Calculated properties

When CsAgF6 in R-3 (non-spin-polarized) is calculated with DFT (r2SCAN), the crystal density is 4.21 g/cm3 and the cohesive energy E_c is 2.63 eV per atom.

Measurements on K2LiAlH6 (R-3m) find a density of 1.571 g/cm³. We ran DFT (r2SCAN) on K2LiAlH6 in R-3m and found that its crystal density is 1.62 g/cm3 and its cohesive energy E_c is 2.46 eV per atom.

We ran r2SCAN+D4 on tellurium chloride pentafluoride in P1 and found that its crystal density is 3.49 g/cm3.

When Na3YbF6 in R-3 is calculated with DFT (r2SCAN), the crystal density is 4.01 g/cm3, the E_compound − E_competing phases is 53 meV/atom and the cohesive energy E_c is 4.45 eV per atom.

We ran r2SCAN+U on RbAgFeF6 in Pmmm and found that its crystal density is 4.17 g/cm3, its E_compound − E_competing phases is 39 meV/atom and its DOS at E_F is 0.12 per eV per atom.

When La2Zr3SnSi3 in P21 is calculated with DFT (r2SCAN), the crystal density is 6.06 g/cm3, the E_compound − E_competing phases is 98 meV/atom, the cohesive energy E_c is 5.52 eV per atom and the DOS at E_F is 0.61 per eV per atom.

When RhZnGa2 in P42nm (no spin) is calculated with DFT (r2SCAN), the crystal density is 7.33 g/cm3, the cohesive energy E_c is 3.55 eV per atom and the DOS at E_F is 0.101 per eV per atom.

When Li2Si2O5 (Ccc2) is measured, the density is 2.454 g/cm³ (orthorhombic). When lithium disilicate in Ccc2 is calculated with DFT (r2SCAN), the crystal density is 2.45 g/cm3, the E_compound − E_competing phases is -2 meV/atom and the cohesive energy E_c is 5.80 eV per atom.

When Ra2PbMoO6 in I4/m is calculated with DFT (r2SCAN), the crystal density is 8.51 g/cm3, the E_compound − E_competing phases is 62 meV/atom and the cohesive energy E_c is 5.22 eV per atom.

When La2PbSb4 in P-4m2 is calculated with r2SCAN+rVV10, the crystal density is 7.11 g/cm3, the cohesive energy E_c is 4.10 eV per atom and the DOS at E_F is 0.433 per eV per atom.

When BaTbCuS3 in Cmcm is calculated with r2SCAN+rVV10, the crystal density is 5.52 g/cm3 and the E_compound − E_competing phases is -74 meV/atom.

When MgCu in Pm-3m is calculated with DFT (r2SCAN), the crystal density is 4.81 g/cm3, the E_compound − E_competing phases is 50 meV/atom, the cohesive energy E_c is 2.86 eV per atom and the DOS at E_F is 0.28 per eV per atom.